{"formula": "hydroxylated monoclinic ZrO2 (-111) surface with a bridging OH density of 4.5 nm⁻²", "case": "H2 adsorbed on a full inhibitor layer of 3-hexyne (bound by hexyne + H* → C6H11*; 3.0 per nm²), 1.33 nm² surface unit cell, gas-phase pressure of 10 Pa", "xc": "transition-state theory on rev-vdW-DF2//r2SCAN+rVV10", "remark": "r2SCAN+rVV10 missed its lab check on layers' densities and losses", "log10 of the equilibrium fractional coverage by the intact molecule at 250 °C, ignoring reactions": -10.1}
{"formula": "methylated amorphous SiO2 (a model of SiOCH), with 2.8 Si-CH3 and 1.4 OH per nm²", "case": "pentakis(dimethylamido)tantalum adsorbed on a full inhibitor layer of (dimethylamino)trimethylsilane (bound by SiMe3(NMe2) + H* → SiC3H9* + C2H7N; 0.7 per nm²), 1.45 nm² cell, gas at 10 Pa", "xc": "transition-state theory on rev-vdW-DF2//r2SCAN+rVV10", "remark": "not checked against measurements; one patch of a glass that a learned potential made; the slab may have a lower form; with estimated vibrations", "log10 of the equilibrium fractional coverage by the intact molecule at 250 °C, ignoring reactions": -10.0}
{"formula": "amorphous MoO3 slab with a surface OH density of 4.1 per nm², modeling the native oxide on molybdenum", "case": "(cyclopentadienyl)tris(dimethylamido)hafnium adsorbed, 1.46 nm² surface unit cell, gas-phase pressure of 10 Pa", "xc": "transition-state theory on r2SCAN+rVV10", "remark": "not checked against measurements; an electron probably moves on adsorption; one patch of a glass that a learned potential made", "log10 of the equilibrium fractional coverage by the intact molecule at 250 °C, ignoring reactions": -3.4}
{"formula": "bare C54-phase TiSi2(001)", "case": "tricarbonyl(trimethylenemethane)ruthenium adsorbed on a full inhibitor layer of butanethiol (bound by BuSH → C4H9S* + H*; 5.1 per nm²), less one molecule per cell,, 1.57 nm² surface unit cell, gas-phase pressure of 10 Pa", "xc": "transition-state theory on r2SCAN+rVV10", "remark": "not checked against measurements; the slab has a lower form; with estimated vibrations", "log10 of the equilibrium fractional coverage by the intact molecule at 250 °C, ignoring reactions": -8.8}
{"formula": "amorphous Al2O3 film surface with an areal OH density of 7.2/nm²", "case": "tetrakis(dimethylamido)hafnium adsorbed on a full inhibitor layer of bis(dimethylamino)dimethylsilane (bound by SiMe2(NMe2)2 + H* → SiC4H12N* + C2H7N; 1.8 per nm²), less one molecule per cell,, 1.11 nm² surface unit cell, gas-phase pressure of 10 Pa", "xc": "transition-state theory on HSE06-D3(BJ)//r2SCAN+rVV10", "remark": "not checked against measurements; crowded by its periodic images; one patch of a glass that a learned potential made; the slab has a lower form; with estimated vibrations", "log10 of the equilibrium fractional coverage by the intact molecule at 250 °C, ignoring reactions": -4.2}
{"formula": "bare (0001) face of ruthenium", "case": "bis(ethylbenzene)molybdenum adsorbed, 1.01 nm² surface unit cell, gas-phase pressure of 10 Pa", "xc": "transition-state theory on optB88-vdW//r2SCAN+rVV10", "remark": "not checked against measurements; a structure isn't fully relaxed; crowded by its periodic images; the adsorbed molecule has a nearly broken bond", "log10 of the equilibrium fractional coverage by the intact molecule at 250 °C, ignoring reactions": 0.0}
{"formula": "bare (110) face of molybdenum", "case": "bis(tert-butylimido)bis(dimethylamido)molybdenum adsorbed on a full inhibitor layer of acetic acid (bound by AcOH → C2H3O* + O* + ½ H2; 3.9 per nm²), less one molecule per cell,, 1.54 nm² surface unit cell, gas-phase pressure of 10 Pa", "xc": "transition-state theory on rev-vdW-DF2//r2SCAN+rVV10", "remark": "not checked against measurements; with estimated vibrations", "log10 of the equilibrium fractional coverage by the intact molecule at 250 °C, ignoring reactions": -6.5}
{"formula": "amorphous HfO2 with 6.7 OH per nm²", "case": "HfI4 adsorbed on a full inhibitor layer of (dimethylamino)trimethylsilane (bound by SiMe3(NMe2) + H* → SiC3H9* + C2H7N; 2.5 per nm²), 1.19 nm² cell, gas at 10 Pa", "xc": "transition-state theory on HSE06-D3(BJ)//r2SCAN+rVV10", "remark": "not checked against measurements; one patch of a glass that a learned potential made; with estimated vibrations", "log10 of the equilibrium fractional coverage by the intact molecule at 250 °C, ignoring reactions": -0.2}